{"compound": "wurtzite GaN", "space_group": "P63mc", "system": "Sc on Ga's site, neutral", "method": "HSE06", "remark": "from a small supercell, whose images affect the defect strongly", "on-site force constant of Sc along the softest direction [eV/Å²]": 18.4, "intermediate principal value of the onsite force-constant tensor Φii of the scandium atom [eV/Å²]": 21.8, "on-site force constant of Sc along the stiffest direction [eV/Å²]": 21.8}
{"compound": "gallium arsenide (GaAs)", "system": "Sc-on-Ga substitution (ScGa), neutral", "method": "PBEsol", "remark": "from a small supercell, whose images affect the defect strongly", "isotropic on-site force constant of Sc [eV/Å²]": 9.6}
{"compound": "indium phosphide (InP)", "system": "Sc-on-In substitution (ScIn), neutral", "method": "r2SCAN", "isotropic on-site force constant of Sc [eV/Å²]": 9.6}
{"compound": "β-Ga2O3", "space_group": "C2/m", "system": "Sc on Ga's site, octahedral Ga site, neutral", "method": "PBEsol", "on-site force constant of Sc along the softest direction [eV/Å²]": 13.5, "intermediate principal value of the onsite force-constant tensor Φii of the scandium atom [eV/Å²]": 18.4, "on-site force constant of Sc along the stiffest direction [eV/Å²]": 20.0}